Simulation summary

crystal  space group  system  functional  remark  result
DB_Si (Ge2O back-bond configuration) near the Si0.75Ge0.25(001)/SiO2/HfO2 interface (Si0.75Ge0.25 at the in-plane lattice constant of Si)  -  0.4 Å into the Si0.75Ge0.25 from interface 4, the lower (001) face of Si0.75Ge0.25 against SiO2, total charge 0, reaction: Si• + HF → Si-F + H  HSE06 hybrid DFT  one path at one site in one model; an end point may not be fully relaxed; not checked against measurements  reaction energy from isolated reactants to isolated products -0.28 eV
bare (111)-oriented Rh  -  band of the symmetric Co-C stretch of CH bonded to two C and Co (one mode per cell) at the reacting site after the step CoCp(CO)2 → Co(C5H5)(CO)* + CO*, 1.0 nm² per periodic cell  DFT (PBEsol)  the product may have lower forms  ⟨d⟩ of the stretching bonds 2.046 Å
Si–Ge bond oxidation by aqueous H2O2/HF in the SiH3-GeH3 cluster model of SiGe  -  3 extra explicit H2O, preassociated etchant at 1 mol/L, multistep oxidation  PBE0-D3(BJ)/SMD//B3LYP-D4  this method missed its lab check  free energy of the pre-reaction complex with respect to the isolated reactants at 25 °C 22.9 kJ/mol; ΔGIM relative to the sum of the isolated reactants (adduct intermediate, T = 25 °C) 98.1 kJ/mol; ΔG_TS2 relative to the separated reactants, concerted Ge-O formation, Si-Ge and O-O scission and 2 H transfers, 25 °C 116.1 kJ/mol; G(product complex) − G(separated reactants) at 25 °C -395.1 kJ/mol
single-silanol α-cristobalite SiO2(101) (4.9 nm⁻²) dosed with 4.9 nm⁻² HCl  -  one impact of a neutral 25 eV Ar atom, θi = 0°, b = 1.69 Å from H at +0.7 Å and 1.79 Å from O at 0 Å relative to the top, T_slab = 0 K, depth positive below the host's top atom and negative above  r²SCAN molecular dynamics  one trajectory, not a mean  potential energy gain after 1.2 fs -0.01 eV; potential energy gain after 7.1 fs 0.03 eV; potential energy gain after 13 fs 0.15 eV; potential energy gain after 18.9 fs 0.35 eV; potential energy gain after 24.9 fs 0.52 eV; potential energy gain after 30.9 fs 0.97 eV
amorphous multicomponent oxide with In, Ga and Zn cations in a mole ratio of 1:3:2  -  Ga atom (with a share of the trapped electrons; neighbours O at 1.87, 1.94 and 1.98 Å; nearest metal In at 2.69 Å; 2.42 Å from the defect) at interstitial H (charge -1; as a hydroxyl; nearest metals Ga at 2.4 Å, Ga at 2.7 Å, Ga at 2.7 Å, Zn at 2.7 Å and Zn at 2.7 Å)  r²SCAN ΔSCF  not checked against measurements; a learned potential made the glass; metals trap two of the electrons, and in HSE06 such forms are almost never as stable as charge +1; includes a lasting rearrangement of the glass; without the cell's charged background, about 0.2 eV higher per unit of positive charge  Ga 2p XPS binding energy shift vs. the mean over Ga atoms in the defect-free film -0.09 eV
a shorted capacitor of polar (Pca21) Hf0.5Zr0.5O2 (001) between W(110) electrodes  -  8 cation planes thick, ordered alloy, bcc W strained to fit the film, abrupt single-domain model, polarization counted from cubic fluorite, polarized from bottom to top, with one added H atom in the bottom electrode, one per 79 Å², neutral cell  RPBE on r²SCAN+rVV10 geometries  not checked against measurements  ΔEf(added H), H2 reference at 0 K, uncorrected 0.82 eV
Ni2Al3  P-3m1, no. 164  O atoms randomly occupying interstitial sites, 6.0 per 100 lattice sites, begun near sites of Ni, with those atoms pushed between the sites instead, atoms at rest, averaged over directions  PBEsol + Kubo-Greenwood  not checked against measurements; not fully relaxed  residual (zero-temperature) resistivity 105 μΩ·cm; residual resistivity per unit defect concentration 18 μΩ cm per % of sites
cassiterite (tin dioxide)  -  Ni at the Sn position (Ni_Sn), charge +1, spin 1/2, about C2v symmetry, nucleus: Ni with 6 O at 1.85 to 1.93 Å, part of the defect, 1.93 Å from the atom with the most spin  PBEsol on HSE06 geometries  -  net unpaired spin inside the atomic Voronoi polyhedron 0.005 electrons
amorphous oxide of In and Ga in the atomic ratio 2:1  -  O atom (bonded to 2 In and 2 Ga at 1.92 to 2.17 Å), quenched sample no. 4, free of defects  LAK on r²SCAN geometries  such values missed their lab check; a learned potential made the glass  C_Q (e²qQ/h) of ¹⁷O -2.38 MHz
carbon  Fd-3m, no. 227  Mg-vacancy complex (V_C–Mg_C), charge -3, spin 1/2, about Ci symmetry, nucleus: C with 4 C at 1.53 to 1.55 Å, 2.42 Å from the atom with the most spin, mean of 2 alike  HSE06 hybrid DFT  -  ¹³C hyperfine tensor eigenvalue with the smallest absolute value 8.44 MHz; ¹³C hyperfine principal value A2 (intermediate in magnitude) 8.56 MHz; ¹³C hyperfine tensor eigenvalue with the largest absolute value 14.2 MHz; core spin-polarisation contribution to the ¹³C Fermi contact term -1.85 MHz
bilayer of H-MoSeTe (Te-Mo-Se from the bottom) on H-MoSeTe (Se-Mo-Te from the bottom) in AbA BcB stacking  -  stacking listed bottom to top, anions in uppercase  optB86b-vdW  not checked against measurements; sensitive to the choice of valence shells  van der Waals gap (distance between facing atomic planes) 3.551 Å
beta-gallium oxide  -  O monovacancy paired with Zr at the Ga position (V_O–Zr_Ga), on the 6-fold O-coordinated Ga site (mean Ga–O 2.00 Å) and the 4-fold Ga-coordinated O site (mean O–Ga 2.01 Å), magnetic moment 1 μB in the +2 charge state and 0 μB in the +1 state, metastable configuration for charges +2 and +1  r2SCAN meta-GGA  one charge is never the lowest (negative U); the pair isn't bound at some charges; such barriers missed their lab check, and real ones can be far lower  height of the crossing point above the initial-state minimum in the configuration coordinate diagram, electron capture at q = +2 0.06 eV; Marcus barrier height for electron trapping at the defect with charge +2 0.05 eV
gas-phase reaction of Ru(CH2CHCH2)2(COD) and SiH2Cl2 yielding Ru(CH2CHCH2)(COD)Cl and SiH2ClCH2CHCH2  -  cod: 1,5-cyclooctadiene  ωB97M-V//ωB97X-D3(BJ)  -  Eckart tunneling coefficient of the highest-lying transition state at 100 °C 1.1; Eckart tunneling coefficient of the highest-lying transition state at 200 °C 1; Eckart tunneling coefficient of the highest-lying transition state at 300 °C 1; Eckart tunneling coefficient of the highest-lying transition state at 400 °C 1
F-43m AlP with [Mg_Al] = 1.5×10²¹ cm⁻³ (6.25% of Al sites)  -  periodic dopants in the neutral charge state, lattice vectors of the r2SCAN-relaxed undoped host, spin-orbit effects omitted  r2SCAN meta-GGA  the same calculation in HSE06 missed its lab check  optical m* for p-type carriers 0.735 m0; unscreened plasma frequency 1.69 eV
reaction Al(CH3CH(CH2)CH3)(Me-amd)* → Al(CH3CH(CH2)CH3)* + Me-amd* on Al-terminated NiAl(100)  -  Me-amd: N,N'-dimethylacetamidinate  RPBE//rev-vdW-DF2  DFT didn't follow the whole path  energy barrier for the surface reaction from the adsorbed initial state 0.74 eV
the reaction Mo(CH2CHCH2)Cp(CO)2* + O* → MoCp(CO)2* + CH2CH(CH2)O* on Mo(110) precovered with 9.1 O per nm²  -  1.75 nm² cell  rev-vdW-DF2  the barrier may be too high, as the path starts above the reactants' lowest state; the layer rearranges into a higher form than its reference, and a lower one may exist; the barrier may be too low, as DFT didn't follow the whole path; DFT didn't follow the whole path  Mo-C separation at the saddle point for the dissociating bond 2.54 Å; C-O separation at the saddle point for the nascent bond 1.81 Å; TS imaginary mode frequency with a frozen slab (absolute value) 469 1/cm; net atomic Bader charges summed over the adsorbate in the transition state -2.48 e; ZPE(TS) − ZPE(reactant state) 0.04 eV
amorphous oxide of Ga and Zn in the atomic ratio 1:2  -  Zn atom (bonded to 5 O; 3.15 Å from the defect) at interstitial H (charge +1; as a hydroxyl; nearest metals Zn at 2.5 Å, Ga at 2.5 Å, Zn at 2.6 Å, Zn at 2.9 Å and Zn at 3.1 Å)  LAK on r²SCAN geometries  such values missed their lab check; a learned potential made the glass  ⁶⁷Zn NQCC (C_Q) 17.0 MHz
reaction cyclo[CCHCHCHCH]* → cyclo[CCCHCHCH]* + H* on Si-terminated PtSi(011) (axes b < a < c) precovered with 12.7 Pt per nm²  -  slab cell with a surface area of 1.58 nm²  r²SCAN+rVV10//rev-vdW-DF2  the same calculation in rev-vdW-DF2 missed its lab check on clean surfaces' barriers; the layer has a lower arrangement that the search missed; the surface itself rearranges; counts from the reactant's rearranged layer; the top may be too high, as its layer is in a higher form than the reactant's; the layer is metastable  ΔETS relative to the clean surface (gas-phase reference for both) -0.35 eV
bilayer of GaSe-type GaInS2 (S-Ga-In-S from the bottom) on SnS2 in AbC AbbA stacking  -  anion positions in capital letters, lowest plane first, strained to remove the lattice mismatch  DFT-LDA  not checked against measurements  van der Waals gap (distance between facing atomic planes) 2.817 Å; electrostatic potential jump from the vacuum below to the vacuum above -330.1 mV; interlayer shear phonon frequency with the layers treated as rigid 20.6 1/cm; rigid-layer breathing mode frequency 30.2 1/cm
amorphous oxide of In and Zn in the atomic ratio 5:1  -  O atom (bonded to 2 In and 1 Zn; 2.70 Å from the defect) at two interstitial H from a split H2 (charge 0; as one H on metal and a hydroxyl; the metals nearest to either H are In at 1.8 Å, Zn at 2.3 Å, Zn at 2.4 Å, In at 2.8 Å and In at 2.8 Å)  r2SCAN meta-GGA  not checked against measurements; a learned potential made the glass; with the core hole its sign may differ  initial-state O 1s core-level binding energy shift relative to the O average in the defect-free film -0.21 eV; initial-state O 1s core-level binding energy shift relative to the same atom in the defect-free structure -0.13 eV
gaseous Mo(NMe2)2  -  name: bis(dimethylamido)molybdenum  binary-encounter-Bethe (BEB) theory on G0W0 levels//ωB97X-D3(BJ)  not checked against measurements  peak total electron-impact ionisation cross-section 24.8 Å²; energy of the electron-impact ionisation cross-section maximum 70 eV
gas-phase dissociative electron attachment e⁻ + Hf(NMe2)3(OSiH3) → Hf(NMe2)2(OSiH3) + NMe2⁻  -  -  r²SCAN-D4//ωB97X-D3(BJ)  not checked against measurements  0 K thermochemical limit for the reaction 3.45 eV
the intermediate in the aqueous cleavage of the Si-H bond of SiH2(OH)-H by HF  -  3 further explicit waters, etchant at 1 mol/L, associative path; at this point: adduct  ωB97M-V/SMD//B3LYP-D4  -  WBI(Si–H_leaving) 0.89; q_IAO(central Si) 1.07 e; leaving-hydrogen IAO charge -0.23 e; Si-F WBO (newly formed bond) 0.42
Al2SiO5-on-GaN heterostructure with (0001) substrate orientation  -  Al atom (bonded to 4 O at 1.73 to 1.84 Å and 1 F at 2.10 Å; bonded to the added F; 2.8 Å into the amorphous Al2SiO5 from the interface at the Ga face (0001) of GaN) at a Ga dangling bond (backed by three N) with added F (charge 0; 0.2 Å into the GaN from the interface at the Ga face (0001) of GaN) in a stack  HSE06 hybrid DFT  one small model of the interface  Al IAO charge (ground state) 1.33 e
C11b MoSi2(110) / 4 atomic planes of bcc W(110) / C11b MoSi2(110) junction  -  lowest layer named first, shared in-plane supercell holding 4:10:4 surface cells, peak strain 0.7%, angle between close-packed rows across the lower interface 4°, across the upper 4°  r²SCAN + Landauer transport  this method missed its lab check on sharp joins of pure metals; an idealized interface; sensitive to the cell, as the crystal has few channels  resistance-area product 18.1 fΩ m²; mean electron reflectivity 67.1 %; Landauer G/A 0.03717 ×10¹⁵ S/m²
N at the Σ9 (114)[1-10] symmetric tilt grain boundary in fcc Cu  -  interstitial, 0.92 solute atoms per nm²  r²SCAN + Landauer transport  this method missed its lab check on pure metals' clean boundaries; a lower structure may exist; may not be converged  solute-induced increase in specific grain boundary resistance 0.135 fΩ m²; resistance-area product 0.253 fΩ m²; mean electron reflectivity 22.3 %; Landauer G/A 0.8800 ×10¹⁵ S/m²
reaction Al(hfac)Cl* → AlCl* + hfac* on Al/Cu-terminated η2-CuAl(001) (axes b < c < a)  -  hfac: hexafluoroacetylacetonate  RPBE//rev-vdW-DF2  the saddle has no imaginary mode on a rigid slab; the barrier may be too low, as DFT didn't follow the whole path  energy barrier for the surface reaction from the adsorbed initial state 1.43 eV
glassy MgSiO3  -  reaction Mg-O + H2 → Mg-H + H-O of one molecule with one Mg-O bond, one representative 2.21 Å bond, the attacked magnesium having 5 O neighbours and the leaving O having 2 Si and 1 Mg neighbours at 90° and 120° from the bond, at the transition state  r²SCAN+rVV10  a learned potential made the glass; other bonds change too; the highest of 2 saddles  imaginary-mode wavenumber with the rest of the host held rigid 362 1/cm; distance between the attacked Mg and the leaving O 3.16 Å; Mg···H separation of the attacked centre and the guest molecule's attacking atom 1.69 Å; r(attacking H···transferred H) 2.19 Å; distance between the leaving O and the transferred H 1.00 Å
Al substituting for Cu at the coincidence interface of Al-terminated θ-CuAl2(001) with N-terminated WC-type TaN(0001)  -  TaN strained 0.1% and -3.7% to fit a 3:15 surface-cell match at 15°, antisite density one per 1.08 nm²  DFT (PBEsol)  not checked against measurements; an idealized interface, with no sites tried inside the TaN  energy of the solute at its most stable segregation site minus that on a substitutional site in bulk CuAl2 -0.74 eV
In at the Mo(110)/TaN(0001) coincidence interface with Ta-terminated WC-type TaN  -  1.05 nm² of interface per solute atom, surface cell ratio 15:14, relative rotation 0.4°, residual TaN strain 1.4% / -0.7%  r2SCAN meta-GGA  not checked against measurements; an idealized interface, with no sites tried inside the TaN; the host has moments that may be an artifact  free-surface segregation energy, solute on the TaN fracture surface, referenced to a substitutional site in bulk molybdenum (negative if bound) -1.81 eV
a (001) superlattice of perovskite SrTiO3 and SrHfO3  -  2 and 2 cation planes in turn, stress-free  DFT (PBEsol)  not checked against measurements  energy with respect to 0.5 SrTiO3 + 0.5 SrHfO3 in their perovskite phases 49.9 meV per formula unit
zinc-blende indium phosphide  F-43m, no. 216  P antisite on the In site paired with Mg at the In position (P_In–Mg_In), charge 0, C1 symmetry, local vibrational mode: the 2nd highest of 12 found about its light atoms  HSE06 at r²SCAN's lattice  further local modes may be missing  harmonic mode frequency ω (64-site supercell, Brillouin zone sampled at one point) 376 1/cm